Calculated properties

Ga-substitutional As in freestanding ML GaSe by HSE (remark: not checked against measurements) -> formation energy of the neutral defect relative to solid As and solid Ga 2.41 eV
a-In–Ga–Zn–O with cation ratio In:Ga:Zn = 1:1:2, Zn atom (bonded to 4 O at 1.90 to 2.01 Å), pristine, quenched model 7 by r²SCAN (remark: such values missed their lab check; a learned potential made the glass) -> ⁶⁷Zn NMR quadrupolar coupling parameter C_Q 13.1 MHz, asymmetry η$_Q$ of the quadrupole coupling tensor 0.59
SiH3CH3 adsorbed on Si-terminated IrSi(011) (axes b < a < c) precovered with 8.9 CH3 per nm², 1.57 nm² cell by optB88-vdW//rev-vdW-DF2 (remark: the same calculation in rev-vdW-DF2 missed its lab check on clean surfaces; the layer rearranges into a lower form than its reference) -> adsorption energy ΔE$_{ads}$ (exothermic negative) -0.35 eV
W substituting for Ru at the Σ9 (221)[1-10] symmetric tilt grain boundary in CsCl-type RuAl, 3.75 solute atoms per nm² by r²SCAN -> d$_{min}$(W-Ru) 2.56 Å, d$_{min}$(W-Al) 2.61 Å, net atomic charge of the W solute from Bader analysis -0.32 e, Δδ$_n$ (normal expansion, relative to clean GB) 0.09 Å
amorphous gallium zinc oxide (Ga:Zn = 5:1 in atomic ratio) with interstitial hydrogen, 174-atom model no. 5 by DD-PBE0 + transition-state theory with r2SCAN prefactors (remark: a learned potential made the glass; the activation energy is too high, to judge by measurements) -> log10 of the pre-exponential factor of the diffusion coefficient in cm²/s, q = +1, from 100 to 400 °C -1.8
hydroxylated monoclinic ZrO2(-111), with 4.5 bridging OH per nm², O atom (bonded to H and O; donating an H bond to O) of intact adsorbed H2O2, coverage 0.75 per nm² by r2SCAN on r2SCAN+rVV10 geometries (remark: at best metastable, as a reacted form is lower; a bond of the surface opens) -> net Bader charge of the oxygen atom in the ground state -0.64 e
SnF$_4$ (001) surface, reaction Sn* + 4 F* + 4 SiI4(g) → Sn vacancy + SnI4(g) + 4 SiFI3(g) at a top Sn atom (originally bonded to 6 F), in-plane supercell area: 1.65 nm2 by ωB97M-V//r2SCAN+rVV10 (remark: r2SCAN+rVV10 missed its lab check on which materials etch) -> net reaction energy per atom removed -0.59 eV
a Ga vacancy near the interface of SiO2 on the polar faces of GaN, 5.9 Å into the GaN from interface 1, the Ga face, (0001), of GaN against SiO2, at a site bonded to 4 N by HSE (remark: one site in one model; this method missed its lab check) -> ε(0/-1) − E$_{VBM}$, GaN 1.30 eV, CTL (0/-1) depth below the GaN CBM 1.91 eV, thermodynamic charge-state transition energy (0/-1) measured from the valence band top of amorphous SiO$_2$ 2.32 eV, E$_{CBM}$(a-SiO$_2$) − ε(0/-1) 5.15 eV
anatase (titanium dioxide), yttrium–fluorine defect pair (Y$_{\mathrm{Ti}}$–F$_{\mathrm{O}}$), charge +1, spin 1/2, about C2v symmetry, nucleus: Ti with 6 O at 1.82 to 2.14 Å, 2.14 Å from the atom with the most spin, mean of 2 alike by r2SCAN on HSE06 geometries (remark: a lower, rearranged state exists; in a test radical the isotropic part was over 25% off the all-electron value) -> isotropic hyperfine parameter a for ⁴⁷Ti 3.92 MHz, axial component of the ⁴⁷Ti hyperfine tensor, (A∥ − a$_{iso}$)/2 -0.17 MHz
GeH$_4$ adsorbed on CH$_3$-terminated Si(111), with one CH$_3$ on each top Si atom, non-dissociative adsorption, θ = 0.87 nm⁻² by r2SCAN+rVV10 -> nearest nonbonded approach of adsorbate Ge to surface H 3.11 Å, largest change in germanium-hydrogen bond length on adsorption 0.002 Å
[WO$_2$F$_4$]3- in aqueous media, spin doublet, distorted octahedral coordination by ωB97M-V/SMD//B3LYP-D4 with no outer waters -> intrinsic atomic orbital partial charge on tungsten 1.93 e, mean partial charge per fluorine ligand in the intrinsic atomic orbital basis -0.72 e, average IAO charge per oxo ligand -1.02 e, integrated spin density on W 0.85
bare Rh(111), Br atom (bonded to Ti, and to 3 Rh of the surface) of intact adsorbed TiBr4, coverage 1.01 per nm² by r2SCAN on r2SCAN+rVV10 geometries (remark: partly dissociated, with a bond stretched by over 18%) -> net Bader charge of the bromine atom in the ground state -0.41 e, QTAIM charge of Br in the presence of the core hole, including the hole's charge 0.01 e, Bader electron gain ΔN of the adsorbate in response to core ionization (overestimates the transferred charge) 0.69
the reaction SiH3CH3* → SiH2CH3* + H* on Si-terminated CoSi2(111) precovered with 3.4 acac per nm², 1.49 nm² cell, acac: acetylacetonate by r2SCAN+rVV10//rev-vdW-DF2 (remark: the same calculation in rev-vdW-DF2 missed its lab check on clean surfaces' barriers; the layer has a lower arrangement that the search missed; the clean surface's cell may differ in width) -> transition-state destabilisation relative to the clean surface, both energies referenced to the gas (positive = less stable) 0.44 eV
aminated m-HfO$_2$(001) carrying 3.8 μ2-NH$_2$ and 3.8 μ2-OH per nm², band of the O-H stretch of hydrogen-bonded OH bonded to two Hf and Mo (one mode per cell) at the reacting site after the step N-H* + MoO2Cl2 → N-MoO2Cl* + HCl, slab model with a cell area of 1.1 nm² by r2SCAN+rVV10 (remark: the product may have lower forms) -> average bond length for the stretching mode 0.971 Å, bond-projected interatomic force constant in Cartesian coordinates 44.1 eV/Å², H···O hydrogen-bond length 2.07 Å
a-InGaZnO$_4$ at a low density of 4.75 g/cm³, O atom (bonded to 1 In and 2 Zn; 3.54 Å from the defect) at an O vacancy with one H 3.0 Å away (charge -1; as H on metal; the missing O was bonded to 2 In and 1 Zn; the metals nearest to the vacant site are In at 1.4 Å, In at 2.4 Å, Zn at 2.6 Å, Ga at 3.1 Å and In at 3.7 Å) by r²SCAN (remark: not checked against measurements; a learned potential made the glass; metals trap two of the electrons, and in HSE06 such forms are almost never as stable as charge +1; without the cell's charged background, about 0.2 eV higher per unit of positive charge; with the core hole its sign may differ) -> initial-state O 1s binding energy relative to the average for oxygen in the defect-free film -0.61 eV, initial-state O 1s core-level binding energy shift relative to the same atom in the defect-free structure -0.08 eV
aqueous-phase rupture of the Si–O linkage by the HF/H$_3$O⁺ pair in gallium silicate modeled as the cluster SiF$_3$-OGa(OH)$_2$(H$_2$O), with 3 extra water molecules treated explicitly, 1 mol L⁻¹ preassembled etchant, via an associative pathway by ωB97M-V/C-PCM//B3LYP-D4 (remark: this method missed its lab check; includes the metal's uptake of water; the metal may hold too few waters; forms with a further bridge, which can be much lower, were left out) -> relative Gibbs energy of the pre-reactive complex (25 °C, separated reactants as zero) -56.1 kJ/mol, ΔG$_{TS1}$ relative to the sum of the isolated reactants (Si–F bond making, T = 25 °C) -38.2 kJ/mol, ΔG of the first intermediate (adduct) vs. separated reactants at 25 °C -56.4 kJ/mol, relative Gibbs energy of TS2 (2 H transfers, 25 °C, separated reactants = 0) -32.9 kJ/mol, ΔG(separated reactants → adduct Int2) at 25 °C -47.3 kJ/mol, ΔG(TS3) vs. separated reactants (Si–O formation, H transfer, 25 °C) -32.0 kJ/mol